an O vacancy with added 2 H near the interface of monoclinic HfO2(001) on amorphous SiO2, 0.7 Å into the monoclinic HfO2 from interface 1 by HSE06 (remark: one site in one model; the passivant doesn't stay bonded at the defect; a nearby site is lower; a lower state of another sort isn't counted; its depth differs with its charge; this method missed its lab check) => transition level above valence band of monoclinic HfO2 (+4/+2) 2.35 eV
normal spinel Al$_{2}$MgO$_{4}$, phosphorus interstitial defect by r²SCAN with HSE06 band edges (remark: a lower state may be missing; the guest may have taken a host atom's site; an unsure finite-size correction; the host's gap may be too narrow) => transition level above valence band (+5/+3) 2.82 eV, transition level below conduction band (+5/+3) 4.36 eV
bare TiN (100) substrate, C atom (in C4H10AlO; bonded to H, O and 2 C) of the adsorbed product of the step AlMe2(OiPr) → AlMe(OiPr)* + Me*, adsorption density 0.86 nm⁻² by r²SCAN on r²SCAN+rVV10 geometries (remark: the program warned about the relaxation's electronic state; the product may have lower forms) => Bader charge of C (ground state) 0.60 e
ferroelectric orthorhombic HfO$_{2}$, hafnium-site tantalum next to hafnium-site strontium, spin-1/2 center with charge -2 and roughly C1 symmetry by PBEsol on HSE06 geometries (remark: the electron may be partly the host's own) => net spin on all the Hf atoms 0.13 electrons, net spin on all the O atoms 0.27 electrons, net spin on all the Sr atoms 0.00 electrons, net spin on all the Ta atoms 0.60 electrons